Computed values

When (Be, Zr)-codoped w-GaN with Be on 8.33% and Zr on 8.33% of cation sites (stress-free, Ga40Be4Zr4N48 SQS supercell, one configuration, monodomain) is calculated with r²SCAN+rVV10 (remark: not checked against measurements), the elastic modulus C11 is 332 GPa, the elastic modulus C12 is 134 GPa, the elastic modulus C13 is 109 GPa, the elastic modulus C33 is 345 GPa and the elastic modulus C44 is 87 GPa.
We ran r²SCAN on wurtzite-type ZnO with calcium substituted on 25% of the cation sites ((0001) film, εxx = εyy = -3%, single SQS cell (Zn36Ca12O48), single ferroelectric domain) (remark: not checked against measurements) and found that its elastic modulus C11 is 168 GPa, its elastic modulus C12 is 114 GPa, its elastic modulus C13 is 104 GPa, its elastic modulus C33 is 188 GPa and its elastic modulus C44 is 23 GPa.
When ZrO2 (polar orthorhombic, No. 29) doped with Al and Ta on 3.12% and 3.12% of the cation sites respectively (cell and ions relaxed to zero stress, single Zr30AlTaO64 SQS cell, single-domain state, 1 along the long axis, 3 along P measured from the fluorite phase) is calculated with r²SCAN (remark: not checked against measurements), the elastic modulus C11 is 321 GPa, the elastic modulus C22 is 379 GPa, the elastic modulus C33 is 381 GPa, the elastic modulus C23 is 124 GPa, the elastic modulus C13 is 92 GPa and the elastic modulus C12 is 120 GPa.
We ran GGA-PBEsol on wurtzite-type Ga0.75Sc0.25N with indium substituted on 4.17% of the cation sites (stress-free, Ga34Sc12In2N48 SQS supercell, one configuration, monodomain) (remark: not checked against measurements) and found that its elastic modulus C11 is 280 GPa, its elastic modulus C12 is 133 GPa, its elastic modulus C13 is 115 GPa, its elastic modulus C33 is 251 GPa and its elastic modulus C44 is 74 GPa.